Calculated properties

ordered Ba<sub>0.5</sub>Sr<sub>0.5</sub>Tl<sub>2</sub>Te<sub>2</sub> (P2/m); r2SCAN; electron effective mass m* 0.42 m_0
cubic Hf3N4 (I-43d), -2.4% uniaxial strain along [111]; HISS; electron effective mass m* 0.39 m_0
ordered MgSe<sub>0.125</sub>Te<sub>0.875</sub> (Fmm2); HSE06; electron effective mass m* 0.20 m_0
ordered In<sub>0.75</sub>Ga<sub>0.25</sub>P (Amm2); LDA; electron effective mass m* 0.04 m_0
La<sub>2</sub>NiCdO<sub>6</sub> (R3), R3 atomic arrangement with 43% mixed pairs; r2SCAN; electron effective mass m* 1.35 m_0
Mg<sub>3</sub>Nb<sub>2</sub>O<sub>8</sub> (C2/m); r2SCAN; electron effective mass m* 2.43 m_0
AlTaN2O (P4mm), at 10 GPa; HLE17 (remark: doubtful); electron effective mass m* 0.41 m_0
Sr<sub>2</sub>CaNAs (Imma); HSE06; electron effective mass m* 0.21 m_0